rev-vdW-DF2 run on transition state for N diffusion into Si/Ti-terminated TiSi(210), axes b < c < a, the most weakly bound atom of an adsorbed layer of 10.3 N atoms/nm² (10 per cell), with the others left on the surface, between its most stable site on the surface and that up to 2.15 Å deep (remark: the layer reconstructs the surface, and other reconstructions may be lower) finished: frequency ν of the softer of the two N vibrations perpendicular to the diffusion path, host held fixed = 524 cm⁻¹, N vibrational frequency (higher of two transverse modes, frozen lattice) = 667 cm⁻¹
rev-vdW-DF2 run on interstitial nitrogen under the surface of ferromagnetic cobalt(0001), most favorable subsurface site in the 2.15–4.3 Å depth range for the most weakly adsorbed atom at a coverage of 4.2 N atoms per nm² (2 per supercell), the rest left on the surface finished: N vibrational frequency (lowest of three modes, frozen lattice) = 559 cm⁻¹, second lowest of the three N normal-mode frequencies in a rigid host = 569 cm⁻¹, highest of the three vibrational frequencies of N (host atoms fixed) = 582 cm⁻¹
rev-vdW-DF2 run on activated complex for nitrogen diffusion into the (100) face of rhodium, 10.4 N nm⁻² adsorbed layer with 6 atoms per cell, most weakly bound atom, between its lowest-energy site at depth 0 to 2.15 Å and that at depth 2.15 to 4.3 Å, other atoms of the layer left on the surface (remark: a whole plane shifted sideways, so it may depend on the slab's size) finished: frequency ν of the softer of the two N vibrations perpendicular to the diffusion path, host held fixed = 638 cm⁻¹, N vibrational frequency (higher of two transverse modes, frozen lattice) = 724 cm⁻¹
r2SCAN meta-GGA run on added nitrogen atom in amorphous Ti35Si22N43, in one cell, at the highest saddle of the easiest endless path, with nearby atoms Si 1.74, Ti 2.12, Ti 2.19, Ti 2.26, Ti 2.46 Å away (remark: a learned potential made the glass; no mode is imaginary here, as the unstable one also moves the host) finished: N vibrational frequency (frozen host, lowest of three modes) = 157 cm⁻¹, middle of the three N normal-mode frequencies in a rigid host = 386 cm⁻¹, highest of the three N vibrational frequencies with host atoms fixed = 710 cm⁻¹